Crystal & System & Functional & E_strain [meV/atom] & Mean normal membrane stress (tension positive) [N/m] \\
\hline
Sn₃PbS₂Se₂ & two-dimensional crystal, isotropic in-plane strain of +1.5% & DFT (PBEsol) & 3.556 & 0.846 \\